Computed values

Formula	Space group	System	measured	Theory	Remark	Result
Hf6RuGa2	P-62m	Pb substituting for Ga, 1 in 6	-	BLYP	doubtful: it includes the strain energy of another functional's geometry	ΔE_sub 0.9 eV
Zr2Ru3PdSi3(010) slab	Amm2, no. 38	d_slab = 16.3 Å	-	DFT-PBEsol	-	surface formation energy 2.5 J/m²
SrAuSbSe3	P21/m, no. 11	neutral antimony vacancy defect (VSb), 24 atoms per supercell, pure elements as reference	-	DFT (LDA)	doubtful: it includes the strain energy of another functional's geometry	ΔEf 2.5 eV
NbRu3Ni2Al4	Amm2, no. 38	neutral niobium vacancy defect (VNb), supercell size: 40 atoms	-	DFT-PBEsol	-	density of electronic states g(E) within roughly 0.4 eV on either side of the Fermi level 0.342 states/eV per atom
Hf5Se4	I4/m	S substituting for Se, 1 in 12	-	DFT-HSE06	-	ΔE_sub -0.3 eV
Sc4Cu3Ag3	Amm2, no. 38	-	-	MACE-MPA-0 (machine-learned potential)	-	mean atomic volume 18 Å³ per atom
Cd5ZnSe6	P31m	(10-10) surface, 12.8 Å film	-	DFT-PBEsol	-	electron affinity (EA) 4.4 eV
ordered W0.75Mo0.25C	-	(100)-cut slab, ~7 Å slab cut parallel to {11-20} of the hexagonal parent structure, with Nb occupying the outermost Mo sites	-	mBEEF	doubtful	density of electronic states g(E) within roughly 0.2 eV on either side of the Fermi level 0.420 states/eV per atom
Sn2PtSe2S4	Cm, no. 8	-	-	evGW0@r2SCAN	-	calculated VBM–CBM gap 1.8 eV
Ta2Ni3Ge	P63/mmc, no. 194	-	-	SevenNet-l3i5 (machine-learned potential)	-	ΔHf -0.3 eV/atom
LiN3	R-3m	C substituting for N (1-fold site), 1 in 24	-	DFT-HSE06	doubtful: it includes the strain energy of another functional's geometry	ΔE_sub 3.0 eV
TiRuRhZn	P4mm	neutral Zn-on-Ru antisite, 32-atom cell	-	DFT-PBEsol	-	density of electronic states g(E) within roughly 0.4 eV on either side of the Fermi level 0.439 states/eV per atom
ordered In0.5Ga0.5P(11-20) slab	P3m1, no. 156	d_slab = 4.0 Å	-	rev-vdW-DF2	doubtful: it includes the strain energy of another functional's geometry	surface formation energy 0.6 J/m²
ScSe2(001) slab	C2/m, no. 12	d_slab = 5.2 Å	-	DFT-r2SCAN	-	electron affinity (EA) 4.1 eV
Zr3GeO8	I-42m, no. 121	substitutional silver impurity at the germanium site (AgGe), 1/4 substitution	-	DFT-r2SCAN	-	ΔE_sub 8.2 eV
Sc5Ir6Sn	C2/m, no. 12	-	-	AM05	-	density of electronic states g(E) within roughly 0.4 eV on either side of the Fermi level 0.331 states/eV per atom
NiCu2In	P4/mmm	Sn substituting for In, 1 in 8	-	DFT-PBEsol	-	ΔE_sub -0.2 eV
BaZn2Si2O7	Cmcm	-	-	DFT (LDA)	-	calculated maximum bandgap in the neighbourhood of the Fermi energy 3.288 eV; calculated E_LUMO − E_HOMO 3.288 eV
BeCdGe2As4	I-4, no. 82	neutral arsenic on the cadmium site (AsCd), supercell size: 32 atoms	-	r2SCAN+rVV10	-	calculated E_LUMO − E_HOMO 0.000 eV
α-quartz silica(0001) slab	-	d_slab = 7.3 Å	SiO2 (quartz, P3121): mean surface energy = 0.78 J/m² (powder)	PBEsol+D3(BJ)	doubtful: it includes the strain energy of another functional's geometry	surface formation energy 2.5 J/m²
V3Mo2Rh(110) slab	P4/mmm, no. 123	d_slab = 6.4 Å	-	MACE-MPA-0 (machine-learned potential)	-	surface formation energy 2.5 J/m²
Sr2ZnGa4Al3	P-4m2, no. 115	neutral aluminum on the gallium site (AlGa) (site 1 of 3), 30 atoms per supercell, pure elements as reference	-	r2SCAN+rVV10	-	ΔEf 0.3 eV
Co2AuCuSn4(10-10) slab	P-3m1, no. 164	d_slab = 10.5 Å	-	r2SCAN+SOC	-	density of electronic states g(E) within roughly 0.2 eV on either side of the Fermi level 0.696 states/eV per atom
BaGa2Se4	Cccm	S substituting for Se (site 1 of 2), 1 in 16	-	DFT-PBEsol	-	calculated maximum bandgap in the neighbourhood of the Fermi energy 1.773 eV; calculated E_LUMO − E_HOMO 1.773 eV
foordite (tin niobate)	-	(001) face, d_slab = 8.3 Å	-	DFT-PBEsol	-	surface formation energy 0.7 J/m²
Na3Ca3InP4	P63mc, no. 186	neutral phosphorus vacancy defect (VP) (4-fold site), supercell size: 44 atoms	-	PBEsol0	doubtful: differences from other cells or methods may come from unequal k-meshes, smearings or other settings	calculated maximum bandgap in the neighbourhood of the Fermi energy 1.921 eV
HgAl2Ga2Sb4Te	Pm, no. 6	-	-	DFT-PBEsol	doubtful: the gap is so narrow that the bands may be inverted	harmonic average of the effective mass of holes over crystal directions 0.075 mₑ
CoRh2Se4	Fd-3m, no. 227	-	-	SevenNet-0 (machine-learned potential)	-	Voigt–Reuss–Hill shear modulus 17.18 GPa; polycrystalline Young's modulus (Hill) 48.29 GPa; stiffness matrix element C11 109.9 GPa; stiffness matrix element C12 72.91 GPa; stiffness matrix element C44 16.36 GPa; highest Γ-point phonon frequency of the simulation cell 211.2 cm-1
ordered In0.5Al1.5NAs	P3m1, no. 156	-	-	PET-OMat-S (machine-learned potential)	-	ΔHf -0.3 eV/atom
AgHg2BSe4	I-4, no. 82	-	-	PET-MAD-S 1.6 (machine-learned potential)	-	mean atomic volume 24 Å³ per atom
CrMnAl2	P4mm, no. 99	-	-	PET-OMat-S (machine-learned potential)	without LO-TO splitting	maximum zone-center phonon frequency (no LO-TO splitting) 416 cm-1
ScIn2AlN4	Amm2	neutral In vacancy, 32-atom cell, from the pure elements	-	DFT-r2SCAN	-	ΔEf 6.1 eV